Computed values

| formula | symmetry | system | theory | formation energy per atom [eV per atom] | lab value |
|---|---|---|---|---|---|
| rhombohedral Hf₅Rh₂B₁₂ | R-3m | - | r2SCAN meta-GGA | -0.9 | - |
| monoclinic Zn₇AuTa₁₆O₄₈ | C2/m | - | r2SCANh | -2.7 | - |
| Mg2ZnO3 | Immm | - | HSEsol | -2.4 | - |
| orthorhombic LiAl₄Sb₄Br | Pmn2₁ | - | r2SCAN+rVV10 | -0.5 | - |
| SrTiO3 | P63/mmc | - | r2SCAN+U+rVV10 | -3.4 | SrTiO3 (Pm-3m): formation enthalpy -398.9 kcal/mol |
| orthorhombic Sc₂NiGe₆ | Cmce | - | BEEF-vdW | -0.4 | - |
| monoclinic BaLaGaTiO₆ | P2₁/m | - | r2SCAN meta-GGA | -3.2 | - |
| 33R-SiC | - | - | HSE06 hybrid DFT | -0.3 | SiC (phase not stated): formation enthalpy -67 kJ/mol (298 K) |
| tetragonal Ca₄Mg₂OsO₄ | I4/mmm | - | r2SCAN+rVV10 | -2.3 | - |
| tetragonal Hf₂TaGe₂ | P4/mbm | - | r2SCAN meta-GGA | -0.7 | - |
| Sr3CuZn2Si3 | Cmcm | - | DFT-LDA | -0.5 | - |
| tetragonal Mn₂₀Co₅₉ | I-4 | - | r2SCAN meta-GGA | -0.1 | - |
| trigonal Sb₁₄Te₃ | P-3m1 | - | r2SCAN+D4 | 0.0 | - |
| monoclinic Os₁₂P₂₄H | Pm | spin-unpolarized | r2SCAN meta-GGA | -0.6 | - |
| spinel Mg₂SiO₄ | - | - | HSEsol | -3.0 | formation enthalpy -513.3 kcal/mol (spinel, 298 K) |
| CuAl | Pnma | - | r2SCAN meta-GGA | -0.2 | CuAl (C2/m): formation enthalpy -9.8 kcal/mol (298 K) |